monoclinic Sc₂Si₂O₇ (P2₁/c, #14) was studied in r2SCAN with the gap of HSE06, with independent particles, where its film's extinction coefficient k at 365 nm equals 0.00 and its film's refractive index n at 365 nm equals 1.82.
Within r2SCAN+U with the gap of HSE06, with independent particles, triclinic Y₃CuO₆ (P1̄, #2) is found to have a film's extinction coefficient k at 365 nm of 0.81 and a film's refractive index n at 365 nm of 2.37.
Within r2SCAN, with independent particles, orthorhombic Mn₈Ge (Fmmm, #69) is found to have a film's extinction coefficient k at 365 nm of 1.79 and a film's refractive index n at 365 nm of 3.19.
Within r2SCAN, with independent particles, FeSi-type PtAl is found to have a film's extinction coefficient k at 365 nm of 2.54 and a film's refractive index n at 365 nm of 2.80.
orthorhombic Sc₃Cu₄Ge₄ (Immm, #71) was studied in r2SCAN, with independent particles, where its film's extinction coefficient k at 365 nm equals 2.78 and its film's refractive index n at 365 nm equals 2.61.
Ti6ON2 (P42/mnm) was studied in r2SCAN, with independent particles, where its film's extinction coefficient k at 365 nm equals 2.41 and its film's refractive index n at 365 nm equals 2.23.
Within r2SCAN, with independent particles, orthorhombic Zr₃ZnN (Cmcm, #63) is found to have a film's extinction coefficient k at 365 nm of 2.23 and a film's refractive index n at 365 nm of 2.45.
Within r2SCAN, with independent particles, tetragonal Sr₂NiTaO₆ (I4/m, #87) is found to have a film's extinction coefficient k at 365 nm of 0.50 and a film's refractive index n at 365 nm of 2.22.
Within r2SCAN with the gap of HSE06, with independent particles, tetragonal SnGe₂Si (I4̄2d, #122) is found to have a film's extinction coefficient k at 365 nm of 2.38 and a film's refractive index n at 365 nm of 4.33.
Within r2SCAN, with independent particles, rhombohedral Ba₂IrGa (R3m, #160) is found to have a film's extinction coefficient k at 365 nm of 2.00 and a film's refractive index n at 365 nm of 1.54.
Within r2SCAN+rVV10, with independent particles, tetragonal Ni₆SbTe₂ (I4mm, #107) is found to have a film's extinction coefficient k at 365 nm of 1.87 and a film's refractive index n at 365 nm of 2.17.
orthorhombic YNiO₃ perovskite was studied in r2SCAN with the gap of HSE06, with independent particles, where its film's extinction coefficient k at 365 nm equals 1.29 and its film's refractive index n at 365 nm equals 1.64.
Within r2SCAN, with independent particles, SrRhCd (P21/c) is found to have a film's extinction coefficient k at 365 nm of 2.48 and a film's refractive index n at 365 nm of 1.67.
Within r2SCAN, with independent particles, tetragonal La₅PdSe₄ (I4/mmm, #139) is found to have a film's extinction coefficient k at 365 nm of 1.11 and a film's refractive index n at 365 nm of 2.19.
orthorhombic ZrBi (Cmcm, #63) was studied in r2SCAN, with independent particles, where its film's extinction coefficient k at 365 nm equals 2.57 and its film's refractive index n at 365 nm equals 3.18.
rhombohedral Sc₈HfN₆ (R3̄, #148) was studied in r2SCAN, with independent particles, where its film's extinction coefficient k at 365 nm equals 0.88 and its film's refractive index n at 365 nm equals 1.75.